Calculations on SrLaPt in Pmmn with r²SCAN+rVV10 yield a bulk modulus B<sub>0</sub> of 26 GPa. Calculations on SrSc4Si5O17 in P21/m with r2SCAN yield a bulk modulus B<sub>0</sub> of 136 GPa. With r2SCAN, we obtain for tetragonal NdCaTe<sub>2</sub> in P4/nmm a bulk modulus B<sub>0</sub> of 50 GPa. With r2SCAN, we obtain for monoclinic ZrSc<sub>4</sub>O in C2/c a bulk modulus B<sub>0</sub> of 84 GPa.